DFT results

Task: estimate the PBEsol+D3(BJ) result for a (11-20)-oriented slab of Ga2AsSb (about 8 Å thick ({110} on the underlying cubic axes)).
Answer: ionization energy 4.66 eV

Q: What does PBE+U give for a Cu substitutional on Mg (Cu_{Mg}) in tetragonal CdMg2O3 in #119 (25% Cu)?
A: The net spin moment of the cell is 1 μB and the largest spin moment on one atom is 0.764 μB.

Task: estimate the r2SCAN+rVV10 result for the (010) surface of HfZrTiN3 in Imm2 (9.0 Å film).
Answer: surface energy 1.86 J/m²

Q: What does LDA give for I substituting for S (next to 3 Mo) in MoVS4 in P-6m2 (1 in 16)?
A: The density of states within about 0.4 eV of the Fermi level is 0.372 states/eV per atom, the net spin moment of the cell is 0.000 μB and the largest spin moment on one atom is 0.000 μB.